DFT results

r²SCAN, against HSE06's band edges run on Mg2SeS [I-42d], Li on Mg's site finished: acceptor transition level of the dopant relative to the valence-band maximum = 1.42 eV, min(ET − EV, EC − ET) for the deepest defect level = 1.42 eV
r²SCAN, against HSE06's band edges run on BiSiBO5 [No. 144], Be replacing B finished: acceptor transition level of the dopant relative to the valence-band maximum = 1.17 eV, min(ET − EV, EC − ET) for the deepest defect level = 1.17 eV